{"formula": "ordered Sc₀.₅In₀.₅N", "sg": "P4/mmm", "xc": "PW91", "remark": "doubtful: it includes the strain energy of another functional's geometry", "E_mix (ref. ScN and InN, both Fm3̄m) [meV atom⁻¹]": 74.31}